First-principles data

At the r²SCAN level, Al4C2SeS in I-4 shows a volume of 15.8 Å³/atom.

According to r2SCAN with HSE06 band edges, Sm on Bi's site in Bi2MgO4 in C2/m (in the growth that favours it most) has a formation energy with Fermi level at valence band top (charge +2) of 0.48 eV, a formation energy with Fermi level at valence band top (charge +1) of 0.32 eV and a formation energy with Fermi level at valence band top (charge 0) of 0.88 eV.

At the r²SCAN level, a statistically disordered mixed crystal of Mn0.75Ti0.25B in Pnma shows a mixing energy of 43.2 meV/atom, an interaction parameter of 0.461 eV per shared site, a net spin moment of 0.70 μB/atom, a density of 6.01 g/cm³ and a volume above Vegard's law of -0.3 %.

At the r2SCAN with HSE06 band edges level, the Ge_{B} defect in Mg3(BO3)2 in Pnnm (in the growth limit that most favours this defect) shows a formation energy with Fermi level in mid gap of 2.25 eV.

At the r2SCAN+rVV10 with HSE06 band edges level, the P_{S} defect in RbPaS3 in Pm-3m (in the growth limit that most favours this defect) shows a formation energy with Fermi level at valence band top (charge +3) of 0.18 eV, a formation energy with Fermi level at valence band top (charge +2) of 0.25 eV, a formation energy with Fermi level at valence band top (charge +1) of 0.81 eV, a formation energy with Fermi level at valence band top (charge 0) of 1.59 eV and a formation energy with Fermi level at valence band top (charge -1) of 2.44 eV.

According to r²SCAN, the (001) surface of Mg5Si2O8F2 in P21/c (O-terminated, with MgO beneath, from the bulk band edges) has an ionization potential of 8.09 eV.

At the r2SCAN+rVV10 level, SnSe in Pnma shows a layer electron affinity of 3.27 eV, a layer thickness between outermost nuclei of 2.93 Å, a layer spacing in the crystal of 5.76 Å and a shortest contact between layers of 3.48 Å.

According to r2SCAN with HSE06 band edges, Cu on Mg's site in CuMgVO4 in Cmcm has an emission width at 300 K (electron capture at charge 0) of 0.36 eV.

At the r2SCAN+U level, the (001) surface of CrNbF6 in I4/mmm (F-terminated, with CrNbF4 beneath) shows a surface energy of 0.11 J/m2.

At the r²SCAN level, Si at infinite dilution in Nb5Se4 in I4/m (remark: it replaces Se; with a chemical potential of -1.76 eV for the replaced atom) shows a heat of solution from its element of -1.03 eV.

According to r2SCAN+rVV10, InSbTe3 in P21/m has a calculated layer band gap of 0.06 eV, a calculated layer least direct gap of 0.12 eV and a calculated layer band gap with spin-orbit coupling of 0.06 eV.

According to r2SCAN with HSE06 band edges, C on O's site in zircon-type ScPO4 in I41/amd (remark: further charges may be stable) has a zero phonon line (hole capture at charge -1) of 3.66 eV, a relaxation energy (hole capture at charge -1) of 1.01 eV, a mean phonon energy (hole capture at charge -1) of 84 meV, a lower bound on the Huang Rhys factor (hole capture at charge -1) of 12.1, a classical barrier to nonradiative capture (hole capture at charge -1) of 1.74 eV and an emission peak if radiative (hole capture at charge -1) of 2.65 eV.

At the r²SCAN level, the (110) surface of NaSbF6 in Fm-3m (terminated by 2 F, with NaSbF2 beneath, from the bulk band edges) shows an ionization potential of 10.53 eV.

According to DD-RSH-CAM, Se vacancy in PdSe2 in P21/c has a transition level above valence band (0/-1) of 0.73 eV and a transition level below conduction band (0/-1) of 0.35 eV.

According to r2SCAN with HSE06 band edges, the V_{N} defect in ordered Ga0.25Al0.75N in Cm (2a site at (0.44, 0, 0.76)) has a zero phonon line (hole capture at charge 0) of 3.86 eV, a relaxation energy (hole capture at charge 0) of 0.80 eV, a mean phonon energy (hole capture at charge 0) of 58 meV, a lower bound on the Huang Rhys factor (hole capture at charge 0) of 13.8, a classical barrier to nonradiative capture (hole capture at charge 0) of 2.92 eV and an emission peak if radiative (hole capture at charge 0) of 3.06 eV.

At the HSE level, the (110) surface of CeNbO4 in C2/c (CeO-terminated, with O beneath, from the bulk band edges) shows an ionization potential of 3.69 eV.